First-principles data

When tetragonal Ti-Rh-Co compound TiRhCo2 in I4/mmm, No. 139 (under 4.5 GPa) is calculated with r2SCAN (remark: without LO-TO splitting), the highest phonon wavenumber at q = 0 (without LO–TO splitting) is 268 cm⁻¹.